[SCAN+rVV10] Np-Bi compound NpBi2 (space group Cmce): net magnetization = 1.33 Bohr magnetons per atom
[DFT (LDA)] Y-Co-Zn compound YCo2Zn (space group Pmma): net magnetization = 0.56 Bohr magnetons per atom
[DFT (LDA)] bixbyite-type Ni2O3: net magnetization = 0.00 Bohr magnetons per atom
[DFT (LDA)] MnGe4Te5 (space group I4) (remark: not the ground state): net magnetization = 0.50 Bohr magnetons per atom
[hybrid DFT (HSE06)] Fe-Mn-Pd compound Fe2Mn2Pd3 (space group R3m) (remark: not the ground state): net magnetization = 2.18 Bohr magnetons per atom
[DFT (LDA)] Ru-Co-Al compound Ru2CoAl (space group P4/mmm): net magnetization = 0.39 Bohr magnetons per atom
[BEEF-vdW] Lu-Fe compound Lu2Fe17 (space group R-3m): net magnetization = 1.77 Bohr magnetons per atom [experiment: Lu2Fe17 (Th2Ni17 type, P63/mmc): saturation moment per atom = 1.83 μB (4.2 K)]
[OFR2] ErPO4 (space group I41/amd): net magnetization = 0.50 Bohr magnetons per atom